{"formula": "tetragonal Au1 O1 Y1", "sg": "P4/nmm", "case": "(100) surface plane, film thickness 7.6 Å", "xc": "r2SCAN meta-GGA", "CBM depth below vacuum [eV]": 3.13}